According to HSE06+D3, a sheet of LiCN4H2O in P-1 (1 layer) has an ionization energy of 6.4 eV.
At the HSE06+D3(BJ) level, an ultrathin sheet of VTeSe4 in P-1 (thickness 1 layer) (remark: doubtful: this k-mesh is coarse for a metal) shows an ionization energy of 5.3 eV.
According to WC, the (100) surface of LiCl2 in P-1 (17.5 Å film) has an ionization energy of 6.9 eV.
At the vdW-DF2 level, ordered Sn0.25Si0.25Ge0.5(0 1 0) in Pmc2_1 (hydrogen-terminated film, 7.1 Å thick) shows an ionization energy of 4.6 eV.